Computed values

Within MACE-MPA-0 (machine-learned potential), Al3Ga2N4As (No. 160) is found to have a ΔHf of -0.82 eV per atom. Within LAK, Co7Ti4Ge6 (No. 229) (remark: doubtful: it includes the strain energy of another functional's geometry) is found to have a ΔHf of -0.24 eV per atom. Pt2LiGe (No. 225) was studied in GGA-PBEsol, where its ΔHf equals -0.54 eV per atom. Within GGA-PBEsol, Na2TeO (No. 157) (remark: doubtful: it includes the strain energy of another functional's geometry) is found to have a ΔHf of -0.90 eV per atom. Within GGA-PBEsol, ZrTi3Si3Ge (Pm) is found to have a ΔHf of -0.83 eV per atom. TiFeLiO4 (No. 74) was studied in PBE+U, where its ΔHf equals -2.63 eV per atom. PdNiSi2 (P21/m) was studied in TPSS (remark: doubtful: it includes the strain energy of another functional's geometry), where its ΔHf equals -0.49 eV per atom. ZrCo6Ge3Si3 (P-6m2) was studied in GGA-PBEsol, where its ΔHf equals -0.52 eV per atom.